Simulation summary

When Bi2Ge3Te6 (R-3m) is measured, the band gap is 0.24 eV (0 K).
Task: estimate the HSE06 hybrid DFT result for Bi₂Ge₃Te₆ [R3̄m, No. 166].
Answer: calculated minimum direct band gap 0.94 eV

Experimentally, GaN (P63mc) has a band gap of 3.4 eV (bulk) and a band gap of 3.39 eV (bulk). Experimentally, GaN (wurtzite, P63mc) has a density of 6.15 g/cm³ (300 K).
Task: estimate the r2SCANh result for rock-salt gallium mononitride.
Answer: calculated minimum direct band gap 4.24 eV, calculated band gap including spin-orbit coupling 1.95 eV, ρ_calc 7.49 g/cm^3 and E_compound − E_competing phases 477 meV atom⁻¹

Task: estimate the HSE06 hybrid DFT result for Ca2CdAs2 [Cmc21].
Answer: magnetization M 0.00 μB/atom

Task: estimate the DFT (PBEsol) result for TiWC₂ [R3̄m, No. 166].
Answer: calculated band gap E_g 0.00 eV

Task: estimate the HSE06 hybrid DFT result for CoIr2SeS3 [R-3m].
Answer: calculated band gap E_g 1.32 eV

Q: What does r2SCAN+U give for WMoO₃ [R3c, No. 161]?
A: The maximum local moment m_max is 1.64 μ_B, the magnetisation μ_0M is 0.00 T and the energy advantage of parallel spin alignment over the best alternative arrangement is -273 meV per magnetic atom.

Task: estimate the r2SCAN meta-GGA result for MnPd₈ [I4/mmm, No. 139].
Answer: maximum local moment m_max 4.18 μ_B, magnetisation μ_0M 0.57 T, abs((N_↑ − N_↓)/(N_↑ + N_↓)) at E_F 21 % and energy advantage of parallel spin alignment over the best alternative arrangement 57 meV per magnetic atom

Task: estimate the rev-vdW-DF2 result for palladium(IV) oxide [Pnma, No. 62].
Answer: magnetization M 0.00 μB/atom

Task: estimate the r2SCAN+rVV10 result for Ru₂ZrGe [Fm3̄m, No. 225] (temperature: 300).
Answer: lattice contribution to the thermal conductivity at 300 K, maximized over direction (Boltzmann equation, r2SCAN functional) 19.62 W/m·K, direction-averaged phonon thermal conductivity of the isotopically pure crystal at 300 K from the Boltzmann transport equation with r2SCAN 24.70 W/m·K, four-phonon contribution to the total scattering rate of heat-carrying phonons at 300 K (BTE, r2SCAN) 10.8 %, r2SCAN BTE mean free path Λ_50 at 50% thermal conductivity accumulation at 300 K 24.7 nm, κ_lat along the a axis at 300 K from the phonon Boltzmann equation in r2SCAN 19.62 W/m·K and b-axis κ_l at T = 300 K obtained by solving the BTE with the r²SCAN functional 19.62 W/m·K

Task: estimate the r2SCAN+U+rVV10 result for Cu(CO₂)(BF₄) [C2, No. 5].
Answer: cell volume per atom 15.4 A^3/atom

Q: What does AMSET without the carriers' screening of phonons (r2SCAN's bands fitted to HSE06's, with spin-orbit coupling) give for CsPbAs [P6₃mc, No. 186]?
A: The μ_p at 600 K from AMSET is 63 cm² V⁻¹ s⁻¹, the p-type Seebeck coefficient S (10¹⁹ cm⁻³, 600 K, AMSET) is 282 μV/K, the hole mobility μ_h at 600 K along the second-highest-mobility axis (AMSET) is 61 cm² V⁻¹ s⁻¹, the polar optical phonon scattering rate of holes in the pure crystal at 600 K is 71.5 per ps, the fraction of hole scattering due to polar phonons in the pure crystal at 600 K is 92 % and the AMSET electrical conductivity at 600 K for a hole concentration of 10¹⁹ cm⁻³ is 78 S/cm.

Task: estimate the HSE06 hybrid DFT result for Cd₂InAsS₂ [Cmc2₁, No. 36].
Answer: formation energy from the elements -0.58 eV atom⁻¹